Calculated properties

Within HSE06 on r2SCAN geometries, a Zn atom (bonded to 3 O at 1.88 to 1.89 Å) in InGaZnO4 in the amorphous state (defect-free, melt-quenched sample 3) (remark: such values missed their lab check; a learned potential made the glass) is found to have a QCC C_Q for Zn-67 of 52.7 MHz.

A Zn atom (bonded to 4 O; 2.91 Å from the defect) at interstitial H (charge -1; as a hydroxyl; nearest metals Zn at 2.3 Å, Zn at 2.4 Å, Zn at 2.5 Å, Zn at 2.7 Å and Zn at 2.9 Å) in amorphous In-Zn oxide (In:Zn = 1:3) was studied in LAK on r2SCAN geometries (remark: such values missed their lab check; a learned potential made the glass; it may ionize in a larger cell; metals trap two of the electrons, and in HSE06 such forms are almost never as stable as charge +1; includes a lasting rearrangement of the glass), where its QCC C_Q for Zn-67 equals 27.7 MHz.